Formula & Space group & System & Functional & Remark & Result \\
\hline
e + MoOCl → O + MoCl+ + 2e (dissociative ionization, gas phase) & - & - & PBE0-D3(BJ)//ωB97X-D3(BJ) & not checked against measurements & thermochemical threshold E_th(0 K) 14.10 eV \\
amorphous mixed oxide of indium, gallium and zinc in the atomic proportions 5:1:3 & - & In atom (bonded to 5 O at 2.10 to 2.21 Å), defect-free, quenched sample 2 & DFT (r2SCAN) & such values missed their lab check, which had only other elements; a learned potential made the glass & quadrupole coupling constant C_Q of ¹¹⁵In -177 MHz; EFG asymmetry parameter η 0.65 \\
F-43m 3C-SiC with B impurities filling 3.7% of the Si sites (N_B = 1.8×10²¹ cm⁻³) & - & periodic array of neutral dopants, at the undoped r2SCAN lattice, no spin-orbit coupling & HSE06 on r2SCAN geometries & not checked against measurements & number of free holes contributed by each dopant atom 1; calculated intrinsic band gap of the host material 2.224 eV \\
zinc-blende AlP & #216 & Fe-on-Al substitution (FeAl) & DD-RSH-CAM & this method missed its lab check on levels & full width at half maximum of the emission band at 300 K for hole capture at charge -1 0.27 eV \\
NH2N* on the N-terminated ε-TaN(10-11) surface & - & - & rev-vdW-DF2 & - & net Bader charge of the adsorbate -0.90 e; adsorption-induced work function shift Δφ for a surface area of 1.12 nm² per adsorbate -0.54 eV; highest harmonic wavenumber of the adsorbate 3397 cm-1 \\
a-Si3N4 slab terminated by NH2 (4.3 nm⁻²) and NH (4.3 nm⁻²) & - & reaction N-H* + Ta(NtBu)(NMe2)3 → N-Ta(NHtBu)(NMe2)3* (Ta(NtBu)(NMe2)3 = (tert-butylimido)tris(dimethylamido)tantalum), 1.16 nm² cell & optB88-vdW//r2SCAN+rVV10 & r2SCAN+rVV10 missed its lab check on barriers; crowded by its periodic images; its edge-sharing tetrahedra may be unusually reactive; one patch of a glass that a learned potential made; the slab has a lower form & E_a from the adsorbed state 0.70 eV \\
amorphous mixed oxide of indium, gallium and zinc in the atomic proportions 1:1:4 & - & O atom (bonded to 1 Ga and 3 Zn; 2.95 Å from the defect) at an O vacancy holding one H (charge +1; as H on metal; the missing O was bonded to 4 Zn; nearest metals Zn at 2.0 Å, Zn at 2.0 Å, Zn at 2.0 Å, Zn at 3.0 Å and Zn at 3.4 Å) & DFT (r2SCAN) & such values missed their lab check; a learned potential made the glass & ¹⁷O C_Q 2.20 MHz; EFG asymmetry parameter η 0.72 \\
sphalerite ZnSe & - & interstitial Cr atom (Cr(i)) & hybrid DFT (HSE06) & a lower state may be missing; less sure for a partly filled d or f shell; the host's gap may be too narrow; this method missed its lab check & charge-state transition level (2+/1+) referenced to the VBM 0.82 eV; charge-state transition level (2+/1+) under the CBM 1.60 eV \\
C-type (bixbyite) In2O3(111) without adsorbates & - & surface O atom (bonded to 3 In, and to Si of the adsorbate; 0.2 Å above the adsorbate-free surface's top heavy atom) beside reacted SiMe3Cl (split into C3H9Si (on O) and Cl (on In)), coverage 0.56 per nm² & r2SCAN on r2SCAN+rVV10 geometries & other products may be lower & ground-state Bader charge of O -1.47 e; QTAIM charge of O in the presence of the core hole, including the hole's charge -0.91 e \\
adlayer of SiH on the Si-terminated (111) surface of NiSi2 & - & 1.15 nm² cell & rev-vdW-DF2 & not checked against measurements; lies above a mixture of thinner and denser layers in rev-vdW-DF2 & integral formation energy per adsorbate at 3.5 nm⁻², SiH4(g)/H2(g) references -0.43 eV \\
monoclinic Hf1 O4 Zr1 & #7 & W-on-Hf substitution (WHf), net spin 2 μB at charge -2 and 1 μB at charge -3 & hybrid DFT (HSE06) & one charge is never the lowest (negative U); the host also self-traps holes; such values missed their lab check & full width at half maximum of the emission band at 0 K for hole capture at charge -3 0.41 eV \\
cubic Li3 Pd1 & #225 & r2SCAN structure & LAK + Boltzmann transport with a constant mean free path & the same calculation in r2SCAN missed its lab check & 1/(e·abs(mean R_H)) at 295 K 2.30 ×10²² cm⁻³; μ_Hall/ℓ (T = 295 K, MFP ℓ in nm) 2.04 cm2/V·s \\
wurtzite AlN co-doped with 12.5% Mg and 12.5% Hf on the cation sublattice, with the dopants restricted to every other basal plane & - & stress-free, Al36Mg6Hf6N48 cell, single domain & DFT-PBEsol & not checked against measurements & piezoelectric stress constant e33 1.84 C m⁻²; piezoelectric stress constant e31 -0.62 C m⁻²; piezoelectric stress constant e15 -0.37 C m⁻²; piezoelectric stress constant e31,f of a clamped thin film -1.43 C m⁻² \\
wurtzite AlN & - & native Al interstitial (Al(i)), charge 0, spin 1/2, about Cs symmetry, nucleus: Al with 3 N at 1.89 to 1.94 Å and 1 Al at 2.30 Å, with the most spin & hybrid DFT (HSE06) & - & ²⁷Al C_Q -7.48 MHz; EFG asymmetry parameter η 0.52; Voronoi spin population of the atom 0.176 electrons; l = 0 projected spin population in the atom's PAW sphere 0.017 electrons; p-orbital spin population in the atom's PAW sphere 0.029 electrons; d-orbital spin population in the atom's PAW sphere 0.010 electrons \\
amorphous InGaZnO4 quenched at 270 K/ps & - & O atom (bonded to 2 In and 2 Zn at 1.99 to 2.09 Å), defect-free, quenched sample 3 & r2SCAN with semicore states & such values missed their lab check; a learned potential made the glass & ¹⁷O C_Q -2.32 MHz \\
SnF4(001) & - & ligand transfer F* + BCl3 → Cl* + BFCl2, which hands Cl to a top Sn atom (originally bonded to 6 F), 1.65 nm² cell & HSE06-D3(BJ)//r2SCAN+rVV10 & r2SCAN+rVV10 missed its lab check on barriers & intrinsic activation energy (relative to the adsorbed reactant) 0.59 eV; relative energy of the transition state, with the separated reactants as zero 0.32 eV; reverse activation barrier relative to the adsorbed products 1.56 eV; overall activation energy with desorption included, taken as the largest climb from any state to a later one 0.59 eV \\
As substituting for Si at the (103)[010] symmetric tilt grain boundary in C11b MoSi2 & - & one solute atom per 0.99 nm² & DFT-PBEsol & not checked against measurements & impurity segregation energy at the most favourable site with respect to a substitutional lattice site in bulk MoSi2 (negative = exothermic) -0.09 eV \\
*Ir(CH2CHCH2)3 → *Ir(CH2CHCH2)2(CH2CCH2) + *H over Ir(211) & - & - & optB88-vdW//rev-vdW-DF2 & this method puts whole depositions too far uphill & Δ_rE for separately adsorbed species -0.81 eV \\
amorphous Ga-Zn oxide (Ga:Zn = 1:1) & - & Ga atom (bonded to 4 O; 3.60 Å from the defect) at an O vacancy holding two H (charge +2; as one H on metal and a hydroxyl; the missing O was bonded to 2 Ga and 1 Zn; nearest metals Ga at 1.7 Å, Ga at 2.1 Å, Zn at 2.2 Å, Zn at 3.3 Å and Zn at 3.5 Å) & HSE06 on r2SCAN geometries & such values missed their lab check; a learned potential made the glass & ⁷¹Ga QCC (C_Q) 13.1 MHz \\
amorphous In-Ga-Zn oxide (In:Ga:Zn = 4:1:1) & - & O atom (bonded to 3 In and 1 Zn at 1.91 to 2.22 Å), defect-free, quenched sample 1 & HSE06 on r2SCAN geometries & such values missed their lab check; a learned potential made the glass & ¹⁷O C_Q -2.42 MHz \\
unpassivated germanium (100) in the p(2×2) tilted-dimer structure & - & C atom (in C5MoO5; bonded to O and Mo; one of 5 alike) of reacted Mo(CO)6 (split into C5MoO5 (on Ge) and CO (on Ge)), coverage 0.78 per nm² & r2SCAN ΔSCF on r2SCAN+rVV10 geometries & not checked against measurements; other products may be lower & initial-state part of the C 1s shift (relative to C bonded to O and Mo in gaseous hexacarbonylmolybdenum) -0.05 eV \\
CO2 adsorbed on Rh(211) & - & - & r2SCAN+rVV10//rev-vdW-DF2 & the same calculation in rev-vdW-DF2 missed its lab check on binding energies; the slab's lower magnetic state isn't used & ΔG_ads (harmonic approximation, 200 °C, 10 Pa) 0.13 eV; ΔG_ads (harmonic approximation, 300 °C, 10 Pa) 0.38 eV; ΔG_ads (harmonic approximation, 400 °C, 10 Pa) 0.63 eV \\
amorphous-Al2O3/β-Ga2O3(-201) stack & - & Al atom (bonded to 4 O at 1.77 to 1.85 Å; 3.9 Å into the amorphous Al2O3 from the interface) in a stack & r2SCAN ΔSCF on HSE06 geometries & atoms' shifts narrowly missed their lab check; one small model of the interface; the glass has partly ordered; the frozen core made Al's shifts 12% off in test molecules & Al 2p core-level shift with respect to the mean binding energy in the a-Al2O3 interior 0.23 eV \\
gas-phase reaction Al(N(CH3)2)2Cp → Al(CH3NCH2)Cp + HN(CH3)2 & - & - & optB88-vdW//PBE0-D3(BJ) & the same calculation in ωB97M-V missed its lab check on main-group barriers; the saddle lies below the separated products & activation enthalpy at 298 K (one step) 196.8 kJ/mol \\